DFT results

With LDA, we obtain for Ta2TiC3 [P-3m1] (+3% uniaxial strain along [0001]) a N(E) within ~0.2 eV of E<sub>F</sub> of 0.319 states/eV per atom.

With PBE, we obtain for NbTa<sub>3</sub>C<sub>4</sub> [Cmmm] a N(E) within ~0.2 eV of E<sub>F</sub> of 0.320 states/eV per atom.

With PBEsol, we obtain for InTaMgC [P-6m2] a N(E) within ~0.2 eV of E<sub>F</sub> of 0.502 states/eV per atom.

With r2SCAN, we obtain for PbSnBa<sub>2</sub>O<sub>6</sub> [P4/mmm] (remark: doubtful) a N(E) within ~0.2 eV of E<sub>F</sub> of 0.019 states/eV per atom.

With PBE, we obtain for CdI2-type palladium ditelluride a N(E) within ~0.2 eV of E<sub>F</sub> of 0.502 states/eV per atom.

Calculations on Ga5Te3S2 [I4/mmm] (at 4 GPa) with PBEsol+D3(BJ) yield a N(E) within ~0.2 eV of E<sub>F</sub> of 0.329 states/eV per atom.

Calculations on a sheet of ReMoS<sub>4</sub> (-0.8% biaxial strain in its plane) with PBE yield a N(E) within ~0.2 eV of E<sub>F</sub> of 0.519 states/eV per atom, a strain energy of 1.103 meV atom⁻¹ and a mean in-plane 2D stress (positive = tensile) of -0.878 N/m.

Calculations on PdCoSi<sub>2</sub> [P2<sub>1</sub>] (+0.8% biaxial strain in the (001) plane) with PBE yield a N(E) within ~0.2 eV of E<sub>F</sub> of 0.443 states/eV per atom, a strain energy of 0.966 meV atom⁻¹ and an average in-plane stress (tensile positive) of 1.508 GPa.

With PBE, we obtain for TaP (tantalum phosphide) [P-6m2] (-2.25% biaxial strain in the (11-20) plane, other dimensions held) a N(E) within ~0.2 eV of E<sub>F</sub> of 0.149 states/eV per atom, a strain energy of 27.21 meV atom⁻¹ and an average in-plane stress (tensile positive) of -12.76 GPa.

Calculations on kappa-Co<sub>3</sub>AlC with PBE (remark: doubtful) yield a N(E) within ~0.2 eV of E<sub>F</sub> of 0.522 states/eV per atom.

Calculations on NiCu<sub>5</sub>Ti<sub>4</sub> [P4/mmm] with PBEsol (remark: doubtful) yield a N(E) within ~0.2 eV of E<sub>F</sub> of 0.990 states/eV per atom and a maximum site-projected spin moment of 0.514 μ_B.

Calculations on Mo2WTaP4 [Pmm2, orthorhombic] (+1.6% equibiaxial strain in (001)) with MS2 yield a N(E) within ~0.2 eV of E<sub>F</sub> of 0.381 states/eV per atom.